Simulation summary

Calculations on Mo2SSe3 (space group P-3m1) (-1.6% biaxial strain in the (0001) plane) with HSE06@PBE yield a theoretical bandgap of 0.90 eV.

With MACE-MPA-0 (machine-learned potential), we obtain for aluminum orthoniobate (AlNbO<sub>4</sub>) (space group P2<sub>1</sub>/c, no. 14) a lowest Γ-point phonon frequency excluding acoustic modes (imaginary reported as negative) of -210.8 cm^-1.

Calculations on NbAlPb<sub>2</sub>O<sub>6</sub> (space group P4/mmm, no. 123) (+1% (001) biaxial strain) with DFT (PBE) yield a lowest Γ-point phonon frequency excluding acoustic modes (imaginary reported as negative) of -146.9 cm^-1.

With MACE-MPA-0 (machine-learned potential), we obtain for CoMnAs (space group P4/nmm, no. 129) (+2% biaxial (001) strain at constant perpendicular cell length) a strain energy per atom of 7.529 meV/atom and an average of the two in-plane principal stresses (tension taken as positive) of 4.130 GPa.

With DFT (PBEsol), we obtain for Sn<sub>2</sub>FeNiSm (space group I-4m2, no. 119) (pressurized to 4 GPa) a unit cell dimension a of 4.291 Å, a unit cell dimension c of 10.54 Å, a crystallographic density D<sub>x</sub> of 8.602 g/cm3, a mean NN distance of 2.647 Å, a d<sub>min</sub>(Sn–first shell) of 2.473 Å and a maximum first-shell Sn–neighbour separation r<sub>max</sub> of 2.473 Å.

Calculations on Co<sub>6</sub>MgGe<sub>3</sub>Si<sub>3</sub> (space group P-6m2, no. 187) (-1.2% (0001) biaxial strain) with DFT (PBE) yield an average volume per atom of 12.3 Å³ per atom.

Calculations on alpha-molybdenum monoboride (-1.6% (001) biaxial strain) with DFT (PBE) (remark: doubtful: the average over energy may be far from the value at the Fermi level itself, and can even change the other way) yield a density of electronic states g(E) within roughly 0.2 eV on either side of the Fermi level of 0.312 states/eV per atom.

Calculations on ordered PbHf<sub>0.5</sub>Ti<sub>0.5</sub>O<sub>3</sub> (space group Pmm2, no. 25) with DFT (PBEsol) yield a lowest Γ-point phonon frequency excluding acoustic modes (imaginary reported as negative) of -35.26 cm^-1.